DFT results

When 3C-SiC (space group F-43m) doped with 3.0×10²¹ cm⁻³ O occupying 6.25% of the Si sites (neutral dopants in a periodic supercell, undoped r2SCAN lattice parameters, C$_{2v}$ site symmetry, without SOC) is calculated with TASK on r2SCAN geometries (remark: not checked against measurements), the O character of the CBM is 2.4 % and the conduction-band-edge spin splitting ΔE$_{c}$ (minority − majority) is -0.053 eV.
When O-doped InAlP$_{2}$ (P4̅m2), 6.25% O_P, 1.4×10²¹ cm⁻³ (long-range-ordered alloy, regularly spaced neutral dopants, constrained to the pristine r2SCAN cell, no SO coupling) is calculated with LAK on r2SCAN geometries (remark: not checked against measurements), the O character of the CBM is 0.7 % and the conduction-band-edge spin splitting ΔE$_{c}$ (minority − majority) is 0.032 eV.